gas-phase ligand exchange AlH(CH3)2 + Si(CH3)3(N(CH3)2) → Al(N(CH3)2)(CH3)2 + SiH(CH3)3
functional: ωB97X-D3(BJ)
Al-N distance (new bond in the first product): 1.78 Å
Al-N Mayer bond order (new bond in the first product): 1.14
Hirshfeld charge on the Al in the first product: 0.57 e
Si-H distance (new bond in the second product): 1.49 Å
Si-H Mayer bond order (new bond in the second product): 0.94
Hirshfeld charge on the Si in the second product: 0.36 e